DFT-PBEsol run on ordered Ti5Ge1.5Si1.5 (space group No. 189) finished: density of states within about 0.4 eV of the Fermi level = 0.717 states/eV per atom
optPBE-vdW run on D019 Fe3Ga (space group P63/mmc), Ni substituting for Fe, 1 in 18 finished: density of states within about 0.4 eV of the Fermi level = 0.792 states/eV per atom, spin polarisation near the Fermi level = -25.82 %, net spin moment of the cell = 37.81 μB, largest spin moment on one atom = 2.288 μB
DFT-HSE06 run on calcium manganese antimonide (CaMnSb2) (space group No. 129), (100) surface, 6.4 Å film (remark: not the ground state; doubtful) finished: work function = 4.0 eV
DFT-r2SCAN run on Au-Ag compound Au3Ag7 (space group No. 2), platinum substitutional on gold (next to 10 Ag and 2 Au), 1 in 9 (remark: doubtful) finished: density of states within about 0.4 eV of the Fermi level = 0.235 states/eV per atom
r2SCAN+D3(BJ) run on GaPOS3 (space group No. 1), chlorine substitutional on oxygen, 16.7% Cl finished: net spin moment of the cell = 1 μB, largest spin moment on one atom = 0.258 μB
DFT-PBEsol run on HfOsAs (space group P-62m), (10-10) surface, 22.5 Å film finished: distance between the film's outermost nuclei = 21.20 Å, shortest distance between two atoms = 2.436 Å
M06-SX run on TiOsRuSi (space group F-43m) finished: calculated band gap = 1.0 eV
DFT-r2SCAN run on Ir-Co-Ag compound IrCo4Ag3 (space group No. 156), (11-20) surface, 5.3 Å film finished: mean distance to the nearest neighbour = 2.491 Å, distance between the film's outermost nuclei = 4.570 Å, shortest distance between two atoms = 2.301 Å
DFT-HSE06 run on Ti4In9Hg (space group Pm), far pair (remark: doubtful: the average over energy may be far from the value at the Fermi level itself, and can even change the other way) finished: density of states within about 0.4 eV of the Fermi level = 0.543 states/eV per atom
DFT-r2SCAN run on Y4SiSe3 (space group No. 139) finished: density of states within about 0.2 eV of the Fermi level = 0.338 states/eV per atom
SCAN+rVV10 run on Ta2W2S7Te (space group P3m1), neutral S vacancy (site 5 of 7), 36-atom cell finished: density of states within about 0.4 eV of the Fermi level = 0.304 states/eV per atom
DFT-PBEsol run on calcium palladium silicide (CaPdSi) (space group No. 14), indium substitutional on palladium, 1 in 8 finished: substitution energy = 1.6 eV
DFT-HSE06 run on Y-Nb-Pd compound YNb2Pd9 (space group No. 123), tantalum substitutional on niobium, 1 in 8 finished: substitution energy = -0.2 eV
DFT-PBEsol run on Rh-Cu-Zn compound RhCu2Zn5 (space group No. 12) finished: density of states within about 0.4 eV of the Fermi level = 0.289 states/eV per atom
DFT-r2SCAN run on yttrium iridium nickel arsenide (Y2IrNi3As4) (space group No. 115) finished: density of states within about 0.4 eV of the Fermi level = 0.475 states/eV per atom
vdW-DF3-opt1 run on strontium silver gallium germanide (SrAg2GaGe) (space group No. 107), lead substitutional on silver, 1 in 10 finished: density of states within about 0.4 eV of the Fermi level = 0.377 states/eV per atom
DFT (LDA) run on CsRbCdSnTe4 (space group No. 23) finished: mean electron effective mass = 0.37 electron masses
DFT-HSE06 run on Mg-Cu-Al compound Mg2CuAl (space group No. 99), (110) surface, 8.5 Å film (remark: doubtful: it includes the strain energy of another functional's geometry) finished: surface energy = 0.8 J/m²
r2SCAN+D3(BJ)-ATM run on magnesium vanadium oxide (MgV4O10) (space group No. 2), neutral vanadium vacancy (4-fold site), 30-atom cell finished: net spin moment of the cell = 1 μB, largest spin moment on one atom = 0.679 μB
DFT-r2SCAN run on ordered Ge0.75Si0.25 (space group No. 26), gallium substitutional on germanium (site 3 of 3), 1 in 24 finished: lattice constant a = 3.936 Å, lattice constant b = 6.839 Å, lattice constant c = 6.542 Å, mean distance from the doped site to its 4 nearest neighbours = 2.411 Å, change in volume per atom = -0.004 %
DFT-PBEsol run on (100)-oriented Ba2Sc2Sb2P surface (space group No. 139), 7.4 Å film finished: work function = 3.0 eV
DFT-r2SCAN run on gold (space group No. 12), platinum on a lattice site (site 2 of 2), 1 in 27 finished: substitution energy = 0.1 eV
DFT-HSE06 run on tantalum nickel germanide (TaNiGe) (space group No. 62) finished: calculated band gap = 0.0 eV
DFT-PBEsol run on (001)-oriented B20 manganese monosilicide surface (space group No. 198), 8.9 Å film finished: work function = 4.3 eV